First-principles data

When a neutral Si vacancy defect (site 2 of 9) in monoclinic ordered Sn$_{0.25}$Si$_{0.75}$ in Pm, #6 (24-atom host supercell, Si-rich regime) is calculated with DFT (PBEsol), the energy of formation is 0.68 eV.
We ran DFT (r2SCAN) on Sn-site Si (site 4 of 4) in trigonal Sn$_{8}$Cu$_{3}$Au$_{5}$ in P$\bar{3}$m1, #164 (1 out of 24) and found that its ΔE$_{sub}$ is 0.79 eV.